First-principles data

formula & symmetry & case & theory & remark & result \\
\hline
Rh_i in a-SiBCN:H (8% H) & - & ground-state site in each structural model, averaged over models & r2SCAN+rVV10 on r2SCAN geometries & not checked against measurements; the glass is a bond-switching model; the guest binds to a flaw of the glass in some cells; charge or spin leaves the guest in some cells; an electronic state is unsure & (-1/+1) level relative to the valence band maximum 1.29 eV \\
amorphous SiO$_{2}$ with a surface OH density of 4.1 nm⁻² & - & band of the torsion of OH bonded to Si (the lower in wavenumber of 2 such; one mode per cell) at the reacting site after the step O-H* + SiMe3(OEt) → O-SiMe2(OEt)* + CH4, slab model with a cell area of 1.5 nm² & rev-vdW-DF2 & such values missed their lab check in r2SCAN+rVV10; one small patch, and a learned potential made the glass; the product may have lower forms & band position (harmonic approximation) 747 cm^-1 \\
amorphous phase of In-Ga-Zn-O with 3:1:2 cation stoichiometry & - & hydroxyl's O at interstitial H (charge +1) & r2SCAN with a full core hole & such values missed their lab check; a learned potential made the glass; some sites aren't minima in HSE06; some sites include a lasting rearrangement of the glass & O K-edge onset for O bonded to 3 In (σ = 0.25 Mb, 1 eV broadening, calibrated to expt. ZnO peak, avg. of 6 sites) 533.14 eV; E$_{centroid}$ (O K-edge XAS, 528–548 eV, 1 eV broadening, calibrated to expt. ZnO peak, avg. of 29 sites) 539.32 eV; center of gravity of the O K-edge absorption spectrum between 528 and 548 eV (broadened by 1 eV, calibrated against the measured peak of ZnO, lowest of 29 sites) 538.62 eV; O K-edge XANES centroid energy (max. of 29 sites, range 528–548 eV, broadening 1 eV, calibrated to the expt. ZnO peak) 540.17 eV; 1σ(E$_{centroid}$) for O K-edge XAS over 29 sites 0.30 eV; E$_{centroid}$ (O K-edge XAS, 528–548 eV, 1 eV broadening, calibrated to expt. ZnO peak, avg. of the 3 sites bonded to 2 In) 539.23 eV \\
tetragonal zirconium(IV) silicate & I4$_{1}$/amd & La-F pair (La$_{Zr}$–F$_{O}$), charge -1, spin 1/2, about Cs symmetry, nucleus: O with 1 Si at 1.61 Å and 2 Zr at 2.18 to 2.21 Å, 2.21 Å from the atom with the most spin, mean of 2 alike & HSE & this charge is never the stable one & p-orbital spin population in the atom's PAW sphere 0.002 electrons \\